HfMo2 (P63/mmc): theory against experiment

### Band gap
| source | value | notes |
|---|---|---|
| r²SCAN | 0.00 eV | calculated |
| measured | 0 eV | hP24 (Ni2Mn type), a metal, no gap |